First-principles data

At the HISS level, near-interface H interstitial in Al₂O₃/Si(001) (0.0 Å into the amorphous Al2O3 from interface 2, the lower (001) face of Si against Al2O3, bonded to 1 Si at charge +1, bonded to 1 Si at charge -1) (remark: one site in one model; its rebonding leaves an atom further out short of a bond; the same calculation in HSE06 missed its lab check) shows a defect effective U parameter centered on charge state 0 of -1.50 eV.
At the HISS level, an O vacancy near the interface of amorphous Al₂O₃ on the (001) surface of bixbyite In₂O₃ (4.8 Å into bixbyite In₂O₃ from interface 2, site bonded to 4 In) (remark: one site in one model; not converged with the cell's size; the same calculation in HSE06 missed its lab check) shows a defect effective U parameter centered on charge state +1 of 0.04 eV.
At the TASK level, a C vacancy near the interface of SiO2 on 4H-SiC(1-100) (2.0 Å into the 4H-SiC from interface 1, at a site bonded to 4 Si) (remark: one site in one model; the defect moves or rebonds away from this site; includes a wider rearrangement of the stack; the same calculation in HSE06 missed its lab check) shows a defect effective U parameter centered on charge state +1 of 0.32 eV.
According to HSE06, a germanium monovacancy near the interface of HfO₂ with the (001) face of germanium (0.5 Å into the Ge from interface 1, the upper (001) face of Ge against HfO2, at a site bonded to 2 Ge + 2 O) (remark: one site in one model; includes a wider rearrangement of the stack; not converged with the cell's size; this method missed its lab check) has a defect effective U parameter centered on charge state -1 of 0.95 eV, a defect effective U parameter centered on charge state -2 of -0.59 eV and a defect effective U parameter centered on charge state -3 of 0.18 eV.